Calculated properties

Within PET-OMat-S (machine-learned potential), In substituting for Si in 3C-SiC in F-43m (1 in 16) is found to have a substitution energy E_sub of 3.97 eV.
Within PBE+D3(BJ), a silicon substitutional on nitrogen (next to 1 B) in Ca3BN3 in P4/mmm, tetragonal (1 in every 12 substituted) (remark: doubtful: it includes the strain energy of another functional's geometry) is found to have a substitution energy E_sub of 4.71 eV.
Within LDA, N substituting for S in defect chalcopyrite ZnGa2S4 in I-4 (1 in 20) (remark: doubtful: it includes the strain energy of another functional's geometry) is found to have a substitution energy E_sub of 2.23 eV.
Within r2SCAN, a fluorine substitutional on oxygen (site 2 of 6) in Hf2ZrTiO8 in Pmm2, orthorhombic (1 in every 16 substituted) (remark: doubtful: it includes the strain energy of another functional's geometry) is found to have a substitution energy E_sub of 0.55 eV.
Within r2SCAN, antimony on a lattice site (site 2 of 2) in selenium in C2, monoclinic (+2% (11-20) epitaxial strain, dopant fraction 1/24) (remark: doubtful: it includes the strain energy of another functional's geometry) is found to have a substitution energy E_sub of -0.20 eV.
Within PBE, a bismuth substitutional on tin in cobalt distannide in I4/mcm, tetragonal (1 in every 16 substituted) (remark: doubtful: it includes the strain energy of another functional's geometry) is found to have a substitution energy E_sub of 0.69 eV.
Within PET-MAD-S 1.6 (machine-learned potential), a boron substitutional on carbon (site 2 of 2) in Si3CGe2 in Cm, monoclinic (1 in every 6 substituted) is found to have a substitution energy E_sub of -0.72 eV.
Within PET-OMat-S (machine-learned potential), P substituting for Ge in Sn2CGe in P-4m2 (1 in 8) is found to have a substitution energy E_sub of -0.42 eV.